We ran r2SCAN+rVV10 on the reaction O-H* + O-Si(SiCl3)Cl2* → (O)2Si(SiCl3)Cl* + HCl (later ligand exchange; following O-H* + Si2Cl6 → O-Si(SiCl3)Cl2* + HCl; the grafted Si is bonded to one OH of the surface; SiCl3 = trichlorosilyl) on hydroxylated m-HfO2(-111) (2.3 terminal OH nm⁻², 2.3 bridging OH nm⁻²) (calculated in a cell of 1.31 square nanometers) (remark: a surface group had already gained or lost an atom, unlike in the equation; the saddle covers only part of the step; the starting fragment isn't quite the equation's) and found that its H-Cl distance at the transition state (a bond that the reaction forms) is 1.54 Å, its O-H distance at the transition state (a bond that the reaction breaks) is 1.23 Å, its Si-Cl distance at the transition state (a bond that the reaction breaks) is 2.78 Å and its lower bound on the transition state's imaginary frequency is 615 cm-1.